Computed values

We ran r²SCAN on SnC (tin carbide) in #166 and found that its DOS within ~0.2 eV of EF is 0.086 states/eV per atom.

When Mn substituting for Cu in delafossite CuGaO2 in R-3m (25% Mn) is calculated with r²SCAN, the cell spin magnetic moment is 4.032 μ_B and the max. atomic spin moment ms is 3.603 μ_B.

When CdHg3Se3Te in #160 is calculated with Stillinger-Weber (force field), the K0 is 49 GPa.

We ran LDA on Pb10Mg2Te3Se6S3 in I4/mmm (remark: doubtful: it includes the strain energy of another functional's geometry) and found that its E_f is -0.54 eV/atom.

We ran rSCAN on BaSr2CaO4 in #123 and found that its effective mass of electrons is 0.53 m0.

We ran r2SCAN+SOC on a neutral Ge(Pt) center (next to 3 Ge, 5 Pt and 2 Si) in Pt6Ge3Si in #12 (relative to the pure elements, supercell of 30 atoms) (remark: doubtful: it includes the strain energy of another functional's geometry) and found that its formation energy is 1.87 eV.

When a neutral V(Si) center (site 3 of 3) in Sn3Ge2Si3 in #156 (relative to the pure elements, supercell of 32 atoms) is calculated with vdW-DF3-opt1 (remark: doubtful: it includes the strain energy of another functional's geometry), the formation energy is -0.46 eV.

When a Zn2OS(110) slab in #122 (d_slab = 3.5 Å) is calculated with r²SCAN, the ionisation energy is 6.45 eV.

When a neutral Sn(i) center in Cs2SnHgBr6 in #225 (relative to the pure elements, supercell of 40 atoms) is calculated with BLYP (remark: doubtful: it includes the strain energy of another functional's geometry), the formation energy is 1.87 eV.

When a neutral Cu vacancy in CuInAl4O8 in F-43m (56-atom cell) is calculated with r²SCAN, the computed largest Eg near the Fermi energy is 0.916 eV and the computed gap between the highest occupied and lowest unoccupied levels is 0.000 eV.

When CeYAg4In2 in #123 is calculated with PBEsol, the average volume per atom is 20.9 A^3/atom.

We ran r²SCAN on a Sn(Co) center in PtCoO2 in #166 (site fraction 1/7) and found that its substitution energy is 1.28 eV.